DFT results

a (110) superlattice of perovskite SrTiO3 and CaTiO3, 2 and 2 cation planes in turn, stress-free / DFT (LDA) (remark: not checked against measurements) / ΔE_f w.r.t. 0.5 SrTiO₃ + 0.5 CaTiO₃ (both perovskite): 61.1 meV per formula unit